We ran DFT (r2SCAN) on Re$_5$Mo$_6$Cs$_9$O$_{40}$ in P1, #1 (spin polarisation off) and found that its volume per atom is 20.8 A^3/atom.

When SnHgBi$_2$F$_5$ in P-1, #2 is calculated with DFT (r2SCAN), the volume per atom is 20.5 A^3/atom.